Calculated properties

compound, symmetry, system, functional, remark, result
wurtzite AlN, P63mc, "Au on Al's site, charge -2, no free-carrier scattering, 1e20 defects/cm³, averaged over directions", r²SCAN + T-matrix and Boltzmann transport, "this method missed its lab check on dopants that give free carriers; the defect's scattering is probably a little low; may not be converged in the phonon mesh; rough, as an atom is too loosely held to be harmonic", reduction in lattice thermal conductivity at room temperature 64 %; excess thermal resistivity at room temperature 5.2 m K/kW
gas-phase reaction WI3 → WI2 + I, -, -, ωB97M-V//PBE0-D3(BJ), -, BDE_298 277.6 kJ/mol; G(products) − G(reactants) at 298 K and 1 bar 236 kJ/mol; G(products) − G(reactants) at 500 K and 1 bar 206 kJ/mol; G(products) − G(reactants) at 700 K and 1 bar 177 kJ/mol
clean Si(001)-(2×1) surface, -, "band of the scissor of NH2 bonded to Si (one mode per cell) at the reacting site after the step NH3(g) → NH2* + H* (at the two atoms of one dimer (bare Si and bare Si)), slab model with a cell area of 2.4 nm²", PBEsol, not checked against measurements; the product may have lower forms, IR intensity per cell from the dynamic dipole normal to the surface 42 km/mol
Ti(N(CH3)2)Cp adsorbed on Si-terminated C54-TiSi2(111), -, -, rev-vdW-DF2, -, intra-adsorbate C–C bond length 1.42 Å